ilmenite cadmium metastannate by PBEsol => mean atomic volume 13 Å3/atom